First-principles data

compound; symmetry; method; remark; heat of formation [eV atom⁻¹]; lab value
Sc3GeTe2; Immm, no. 71; r2SCAN meta-GGA; -; -1.26; -
Ba2MgS2Cl2; I4/mmm, no. 139; HSE06 hybrid DFT; -; -2.23; -
CaTlSeI; R3m, no. 160; DFT-LDA; -; -1.39; -
ZnHg5Se4Te2; P3m1, no. 156; HSE06 hybrid DFT; -; -0.34; -
SbSO3F; P2_1/m, no. 11; N12; -; -1.49; -
ordered Cs0.5K0.5RbTe; P-3m1, no. 164; DFT (PBEsol); -; -0.96; -
Ga3Al3P4Sb2; Pmm2, no. 25; DFT (PBEsol); -; -0.33; -
LaPd5Sn2; I4/mmm; GAM; -; -0.65; -
Rb2HfCl2I4; C2/m, no. 12; DFT (PBEsol); -; -1.60; -
Ba2BiO6; Fm-3m, no. 225; DFT (PBEsol); -; -1.28; -
ZnAl2SnAs4; I-42m, no. 121; DFT-LDA; -; -0.31; -
Ni2B; P63/mmc; rMS-RPBEl; -; -0.08; Ni2B (tetragonal, I4/mcm): formation enthalpy = -63.8 kJ/mol (298 K)
ordered MgSn0.5Ge0.5P2; I-4, no. 82; r2SCAN+rVV10; -; -0.39; -
TaWRu4Pt2; I4/mmm, no. 139; r2SCAN+rVV10; -; -0.35; -
Hf6CO2; P-31m; HSE06 hybrid DFT; doubtful: it includes the strain energy of another functional's geometry; -1.39; -
MgPt5P; P4/mmm, no. 123; HSE06 hybrid DFT; -; -0.75; -
ScHf3Zr2; P-62m, no. 189; SevenNet-l3i5 (machine-learned potential); -; -0.03; -
ZnMnF6; R-3, no. 148; r2SCAN+rVV10; -; -2.70; -
HfNbCAl; P6_3mc, no. 186; HSE06 hybrid DFT; doubtful: it includes the strain energy of another functional's geometry; -0.74; -
TiTaPd2Si2; Amm2, no. 38; r2SCAN+rVV10; -; -0.37; -
InBiTe2; R3m, no. 160; DFT (PBEsol); -; -0.19; -
kesterite Cu2MnGeS4; -; DFT-LDA; doubtful: it includes the strain energy of another functional's geometry; -0.41; -
RhZnAl4; I4_1/amd, no. 141; r2SCAN+rVV10; -; -0.39; -
Sr2MgBi2; Cmc2_1, no. 36; r2SCAN+SOC; -; -0.94; -
Sc2In2AlN5; R-3m; revTPSS; doubtful: it includes the strain energy of another functional's geometry; -0.90; -
MoCo2B4; Immm; PET-OMat-S (machine-learned potential); -; -0.40; -
ordered Zn0.5Cd0.5GeP1.5As0.5; P1, no. 1; r2SCAN+rVV10; -; -0.19; -
Zr2Ir3Al2; R-3m, no. 166; vdW-DF-C09; doubtful: it includes the strain energy of another functional's geometry; -0.80; -
Ag4Sn; C2/m; SCAN; doubtful: it includes the strain energy of another functional's geometry; 0.02; -
LuScAl4S8; C2/m, no. 12; DFT (PBEsol); -; -1.29; -
ZrPdTe4; P-3m1, no. 164; DFT (PBEsol); -; -0.60; -
CrRh; Pmma, no. 51; DFT (PBEsol); -; -0.09; -